| Crystal | Space group | Case | Functional | Result |
|---|---|---|---|---|
| stannite-type CdCu<sub>2</sub>GeTe<sub>4</sub> | - | Mg<sub>Cu</sub>, substitution level 1/8 | r²SCAN | substitution energy -0.99 eV |
| trigonal CrCdTlCl<sub>6</sub> | P312, no. 149 | - | r²SCAN | largest spin moment on one atom 2.828 μB |
| Hg2ZnS3 | Cmc21 | (100) surface, 6.0 Å film | PBEsol | surface energy 0.28 J/m2 |
| triclinic scandium(III) telluride | P-1, no. 2 | - | r²SCAN | lattice constant a 7.178 Å; lattice constant b 7.186 Å; lattice constant c 13.82 Å |